{"formula": "Si2CO6", "sg": "C2", "xc": "DFT-PBEsol", "bulk elastic modulus [GPa]": 80}
{"formula": "NbSnS2Se2", "sg": "P3m1, no. 156", "case": "(0001)-plane biaxial strain: +1.6%", "xc": "vdW-DF-cx", "calculated VBM–CBM gap [eV]": 0.00}